Computed values

formula; symmetry; system; functional; remark; result
K5HBr4; I4/mmm; Cs incorporated on the K sublattice (CsK) (next to 6 Br), 1 in 15; DFT-r2SCAN; -; "lattice parameter a 4.670 Å; lattice parameter c 32.49 Å; average distance from the dopant site to its 6 nearest neighbors 3.429 Å; relative change in volume per atom 3.128 %"
Zr3AuC(110) slab; Cmcm; 12.9 Å film; DFT-r2SCAN; -; surface energy σ 2.06 J m⁻²
Gd2BiO2; I4/mmm; (100) surface, 3.9 Å film; DFT-HSE06; doubtful; E_vac − E_F 4.35 eV
alpha-cristobalite beryllium fluoride(001) slab; P4_12_12; 9.9 Å film; DFT-r2SCAN; -; surface energy σ 0.84 J m⁻²